First-principles data

compound  symmetry  case  lab value  method  calculated band gap [eV]
C13H10N4O5  No. 5  -  -  rVV10  1.66
C54 TiGe2  -  +1% strain applied along the [100] axis  unstrained TiGe2 (Fddd): band gap 0 eV (metallic, no gap)  HISS+SOC  0.00
ZnY2GeN4  I-42m  -  -  B1WC  1.84
HfTiMoPd  No. 99  biaxially strained by +3.6% in the (001) plane, cell otherwise fixed  -  r2SCAN meta-GGA  0.00